| crystal | symmetry | case | functional | result |
|---|---|---|---|---|
| tetragonal AgSbBr6 | #84 | antimony-121 Mössbauer spectra | r²SCAN+rVV10 | Sb isomer shift δ (vs. InSb) 2.29 mm/s; quadrupole coupling eQV_zz at the Sb site 1.58 mm/s; Vzz at the Sb nucleus -3.61 ×10²¹ V/m²; η of the EFG at Sb 0.04 |
| rhombohedral cobalt zirconium hexafluoride | #148 | - | r²SCAN+U | mh* along c 33 m_e |
| orthorhombic CuAu2Ga2 | #36 | - | DFT-r2SCAN | R at λ = 450 nm 64 %; R at λ = 550 nm 65 %; R at λ = 633 nm 68 %; R at λ = 650 nm 68 % |
| monoclinic Ba4Bi2S | #12 | - | r²SCAN+rVV10 | avg. Bader vol. (Ba) 31.9 Å³; avg. Bader vol. (Bi) 59.1 Å³; avg. Bader vol. (S) 36.4 Å³ |
| tetragonal RhIrPt2 | #129 | - | DFT-r2SCAN | interband ε2 at 0.5 eV 241; interband ε2 at 0.75 eV 127; interband ε2 at 1 eV 74; interband ε2 at 1.25 eV 48; interband ε2 at 1.5 eV 37; interband ε2 at 2 eV 28 |
| tetragonal Ba2Au4Ga3Sb | #115 | - | DFT-r2SCAN | bare Drude plasma energy 3.72 eV; minimum unscreened plasma energy over polarizations 2.28 eV; lowest plasmon energy 11.05 eV; LSPR quality factor −ε′/ε″ (λ = 633 nm) 0.35; solar absorptance of an opaque sample 38 %; T_lum (film thickness 10 nm) 25 % |
| Zr8Pd3Zn | P4/mmm | - | DFT-r2SCAN | width of the photon-energy range with hyperbolic dispersion 0.00 eV; average imaginary part of the interband relative permittivity (800–2500 nm) 37 |
| TaV2Se4S2 | P3m1 | - | r²SCAN+rVV10 | avg. Bader vol. (Ta) 12.6 Å³; avg. Bader vol. (V) 9.9 Å³; avg. Bader vol. (Se) 26.5 Å³; avg. Bader vol. (S) 24.6 Å³ |
| scheelite-type RbOsO4 | - | - | DFT-r2SCAN | Rb 4p orbital occupancy per atom 6.0; normalized first moment of the occupied Rb 4p projected density of states about the VBM -10.47 eV; Os 5d orbital occupancy per atom 4.8; normalized first moment of the occupied Os 5d projected density of states about the VBM -7.27 eV; O 2p orbital occupancy per atom 4.7; normalized first moment of the occupied O 2p projected density of states about the VBM -4.77 eV |
| Ba3MoN4 | Pbca | - | DFT-HSE06 | calculated direct band gap 2.80 eV; calculated Eg^SOC 2.80 eV |
| hexagonal Ba2Mg6Sn3 | #189 | - | DFT-r2SCAN | mean Bader effective charge QB of Ba 1.22 e; mean Bader effective charge QB of Mg 1.18 e; mean Bader effective charge QB of Sn -2.78 e |
| tetragonal ErCoC | #131 | - | DFT-r2SCAN | worst-axis resistivity scaling figure of merit ρ0 × λ 83.2 ×10⁻¹⁶ Ω m² |
| rhombohedral Ca3Ni2 | #148 | - | DFT-r2SCAN | R at λ = 450 nm 56 %; R at λ = 550 nm 53 %; R at λ = 633 nm 53 %; R at λ = 650 nm 54 % |
| orthorhombic Ba3Pd4As4 | #47 | - | DFT-r2SCAN | shortest Pd–As distance 2.51 Å; shortest Ba–Pd distance 3.36 Å; shortest Ba–As distance 3.39 Å |
| Ba5Sb2O2 | P4/mmm | - | r²SCAN+rVV10 | calculated E_gap 0.59 eV |
| filled skutterudite LaFe4P12 | - | - | DFT-r2SCAN | La 5d orbital occupancy per atom 2.3; La 5d-band center vs. EF (occupied states) -4.47 eV; La 4f orbital occupancy per atom 0.3; La 4f-band center vs. EF (occupied states) -1.80 eV; Fe 3d orbital occupancy per atom 7.1; Fe 3d-band center vs. EF (occupied states) -1.29 eV |
| cubic V2W | #227 | - | DFT-r2SCAN | Fermi-level density of states g(EF) in the presence of SOC 0.51 per eV per atom; E_coh (SOC) 5.66 eV per atom |
| orthorhombic Nb2SiS10 | #18 | - | r²SCAN+rVV10 | avg. Bader vol. (Nb) 11.9 Å³; avg. Bader vol. (Si) 5.4 Å³; avg. Bader vol. (S) 26.6 Å³ |
| Cs3ScSb2Te6 | C2/m | - | r²SCAN+rVV10 | Sb quadrupolar coupling constant CQ (absolute value) 10.5 MHz; highest Sb NQR frequency 3.14 MHz |
| hexagonal Mg3AuGa3Ge2 | #189 | - | DFT-r2SCAN | mean Bader effective charge QB of Mg 1.61 e; mean Bader effective charge QB of Au -1.74 e; mean Bader effective charge QB of Ga 0.07 e; mean Bader effective charge QB of Ge -1.65 e |
| rhombohedral Li2Ni3AsO8 | #148 | - | r²SCAN+U | V/N 9.6 Å3/atom |
| tetragonal Y2Pd5Zn2In | #127 | - | DFT-r2SCAN | Y 4d orbital occupancy per atom 2.0; Y 4d-band center vs. EF (occupied states) -3.03 eV; Pd 4d orbital occupancy per atom 9.4; Pd 4d-band center vs. EF (occupied states) -3.41 eV; Zn 3d orbital occupancy per atom 9.9; Zn 3d-band center vs. EF (occupied states) -7.82 eV |
| trigonal NaLaCu2P2 | #164 | - | DFT-r2SCAN | V/N 19.1 Å3/atom |
| orthorhombic DyAuAl | #62 | - | DFT-r2SCAN | σ_abs/V for a small spherical nanoparticle in water at λ = 400–700 nm 22 μm²/μm³; σ_abs/V for a small spherical nanoparticle in water at λ = 700–1350 nm 5.6 μm²/μm³ |